Calculated properties

With AM05, we obtain for SnRb2F2Cl4 (C2/m, #12) a volume per atom of 26.2 A^3/atom.
With r²SCAN0, we obtain for AlKCs2Cl6 (Fm-3m, #225) a volume per atom of 29.8 A^3/atom.